Simulation summary

r²SCAN+rVV10 run on Sr2IrSi (space group Amm2) finished: net spin moment = 0.00 Bohr magnetons per atom
RPBE run on V7S8 (space group C2/m), (20-1) surface plane finished: ΔE_N (RPBE) = -1.02 eV
r2SCAN meta-GGA run on ThAgAsO (space group P4/nmm), elements: metals finished: formation energy of the most stable exchange antisite pair = 3.43 eV
r2SCAN meta-GGA run on ZrSn3O8 (space group P2_12_12) finished: Wulff-shape surface energy Σγ_hkl A_hkl/ΣA_hkl = 1.49 J/m², area fraction of the dominant facet family in the Wulff shape = 50 %, flatness of the Wulff construction = 1.11, elongation of the Wulff shape = 1.01, sphericity Ψ of the equilibrium particle shape = 0.94, formation energy of a 5 nm nanoparticle = -2.156 eV atom⁻¹
r2SCAN meta-GGA run on Y3Ni2Sn3 (space group Cmcm) finished: mean atomic volume = 22.1 Å3/atom
r²SCAN+rVV10 run on CsLi3Ba4As3 (space group P3m1) (remark: the magnetic order is undecided) finished: net spin moment = 0.10 Bohr magnetons per atom
r2SCAN meta-GGA run on NaGe2N3 (space group Cmc2_1) finished: mean atomic volume = 12.2 Å3/atom
r2SCAN meta-GGA run on GaTiO3 (space group C2/m) finished: maximum local magnetic moment = 0.67 μB, volume magnetization μ0M = 0.00 T, E(lowest non-FM order) − E(FM) = -3 meV per magnetic atom
RPBE run on ScHfAsP (space group P63/mmc) (remark: +1.18 eV on another face) finished: energy of adsorption of H minus that of CO using the Hammer–Hansen–Nørskov revised PBE (RPBE) functional = 1.45 eV
r2SCAN meta-GGA run on Ru3Zn (space group P2_1/m), (001) surface plane, slab: large finished: meta-GGA (r2SCAN) adsorption energy for *F = -0.50 eV
r2SCAN meta-GGA run on Ta2Nb4SbS7 (space group Pm) finished: G-modulus = 36 GPa, modulus of elasticity = 94 GPa
r²SCAN+rVV10 run on Cu3Sc5In2S10 (space group P2/m) finished: theoretical direct gap Eg^dir = 1.03 eV
r²SCAN+rVV10 run on Cd4Te2SeS (space group I-42m) finished: mass density = 5.56 g/cm3, energy above the convex hull of competing phases = 26 meV atom⁻¹, cohesive energy Ec = 2.62 eV atom⁻¹
r²SCAN+rVV10 run on CuAlSiSe4 (space group I-4) finished: formation enthalpy = -0.64 eV atom⁻¹
HSE06 hybrid DFT run on Ca11Pt2Ge17O48 (space group P1) finished: mean atomic volume = 11.7 Å3/atom
r²SCAN+rVV10 run on Ag2CdSnSe2S2 (space group Pm) finished: mass density = 6.07 g/cm3, energy above the convex hull of competing phases = 52 meV atom⁻¹, cohesive energy Ec = 3.21 eV atom⁻¹
r2SCAN meta-GGA run on NaY3GeS3 (space group I4_132) finished: mass density = 4.13 g/cm3, energy above the convex hull of competing phases = 13 meV atom⁻¹, cohesive energy Ec = 5.20 eV atom⁻¹
r2SCAN meta-GGA run on NaSbSe2 (space group C2/c) finished: ion-clamped dielectric constant (r²SCAN) = 9.67
HSE06 hybrid DFT run on Na4Pb2Si3O12 (space group R-3c) finished: theoretical direct gap Eg^dir = 3.29 eV
r2SCAN meta-GGA run on Ca3O(CO4) (space group Pnma) finished: formation enthalpy = -2.71 eV atom⁻¹
r²SCAN+rVV10 run on WCoP (space group Pnma) finished: formation enthalpy = -0.39 eV atom⁻¹
r2SCAN meta-GGA run on Hf2W3Al (space group R-3m) finished: bulk modulus B0 = 195 GPa
r2SCAN meta-GGA run on Sc6Nb3C8 (space group P1) finished: maximum local magnetic moment = 0.04 μB, volume magnetization μ0M = 0.05 T, absolute DOS spin polarization at EF = 24 %
derived from HSE06, and from the study of self-trapping (r²SCAN+rVV10, with the carrier's self-interaction removed), with any spin-orbit correction run on Na3ScCl6 (space group R-3) finished: theoretical energy gap, corrected for any spin-orbit coupling, minus the depth of the self-trapped hole (STH) state measured from the VBM = 2.61 eV
r2SCAN meta-GGA run on ScNi14Si (space group P4/mmm), (101) surface (remark: on the ScNi7 side of (101), with the saddle 0.29 eV below the gas) finished: dissociative adsorption barrier of gas-phase NH3 (r2SCAN) = 0.00 eV
r2SCAN meta-GGA run on FeVW4Se12 (space group Pm) finished: net spin moment = 0.00 Bohr magnetons per atom
r2SCAN meta-GGA run on Ni3ZnGaAl (space group P4mm) finished: G-modulus = 56 GPa, modulus of elasticity = 151 GPa
r2SCAN meta-GGA run on AgAl16O24 (space group C2/m) finished: mass density = 3.52 g/cm3, energy above the convex hull of competing phases = 96 meV atom⁻¹, cohesive energy Ec = 6.27 eV atom⁻¹, N(EF) = 0.01 per eV per atom
r²SCANh run on CdGa15As15Po (space group Cm) finished: mean atomic volume = 23.4 Å3/atom
r2SCAN meta-GGA run on Mn5CoN2 (space group Cmmm) finished: G-modulus = 93 GPa, modulus of elasticity = 223 GPa
r2SCAN meta-GGA run on Y2Ti3O9 (space group Pnma) finished: G-modulus = 101 GPa, modulus of elasticity = 256 GPa
r2SCAN meta-GGA run on CaInGe2Te4 (space group R-3m), (01-18) surface plane finished: specific surface energy = 0.25 J/m²